First-principles data

[ωB97X-D3(BJ)] transition state of the gas-phase abstraction Cu(P(CH3)3)(acac) + O → Cu(P(CH2)(CH3)2)(acac) + OH, triplet path; acac: acetylacetonate: C-H distance (breaking bond) = 1.35 Å, C-H Mayer bond order (breaking bond) = 0.49, O-H distance (forming bond) = 1.17 Å, O-H Mayer bond order (forming bond) = 0.51
[ωB97X-D3(BJ)] abstraction reaction AlH(CH3)2 + CF3 → AlH(CH2)(CH3) + CHF3 in the gas phase: C-H distance (reacting bond in the first reactant) = 1.11 Å, C-H Mayer bond order (reacting bond in the first reactant) = 0.93, Hirshfeld charge on the Al in the first reactant = 0.55 e, Hirshfeld charge on the C at the reaction site in the first reactant = -0.32 e
[ωB97X-D3(BJ)] reactant complex of the gas-phase abstraction Co(EtCp)2 + OH → Co(cyclo[C(CHCH3)CHCHCHCH])(EtCp) + H2O, triplet multiplicity: C-H distance (bond that the reaction breaks) = 1.10 Å, C-H Mayer bond order (bond that the reaction breaks) = 0.91, O-H distance (bond that the reaction forms) = 2.76 Å, O-H Mayer bond order (bond that the reaction forms) = 0.00
[ωB97X-D3(BJ)] complex of Al(N(CH3)2)3 with NH2 formed ahead of the gas-phase abstraction Al(N(CH3)2)3 + NH2 → Al(CH3NCH2)(N(CH3)2)2 + NH3, S = 1/2: C-H distance (bond that the reaction breaks) = 1.10 Å, C-H Mayer bond order (bond that the reaction breaks) = 0.94, N-H distance (bond that the reaction forms) = 2.81 Å, N-H Mayer bond order (bond that the reaction forms) = 0.00
[ωB97X-D3(BJ)] the gas-phase abstraction Sc(Me-amd)3 + CH3 → Sc(CH3NC(CH2)NCH3)(Me-amd)2 + CH4, Me-amd: N,N'-dimethylacetamidinate: C-H distance (reacting bond in the first reactant) = 1.10 Å, C-H Mayer bond order (reacting bond in the first reactant) = 0.94, Hirshfeld charge on the Sc in the first reactant = 0.50 e, Hirshfeld charge on the C at the reaction site in the first reactant = -0.10 e
[ωB97X-D3(BJ)] gas-phase abstraction Ru(EtCp)(dmpd) + F → Ru(cyclo[C(CHCH3)CHCHCHCH])(dmpd) + HF, dmpd: 2,4-dimethylpentadienyl: C-H distance (reacting bond in the first reactant) = 1.10 Å, C-H Mayer bond order (reacting bond in the first reactant) = 0.94, Hirshfeld charge on the Ru in the first reactant = 0.34 e, Hirshfeld charge on the C at the reaction site in the first reactant = -0.07 e
[ωB97X-D3(BJ)] gas-phase abstraction Rh(EtCp)(chd) + OH → Rh(cyclo[CH2CHCHCHCHCH])(EtCp) + H2O, chd: 1,3-cyclohexadiene: C-H distance (reacting bond in the first reactant) = 1.11 Å, C-H Mayer bond order (reacting bond in the first reactant) = 0.94, Hirshfeld charge on the Rh in the first reactant = 0.33 e, Hirshfeld charge on the C at the reaction site in the first reactant = -0.08 e
[ωB97X-D3(BJ)] the gas-phase abstraction SiH3N(CH3)2 + CF3 → SiH3N(CH2)(CH3) + CHF3: C-H distance (new bond in the second product) = 1.10 Å, C-H Mayer bond order (new bond in the second product) = 0.99, Hirshfeld charge on the C in the second product = 0.21 e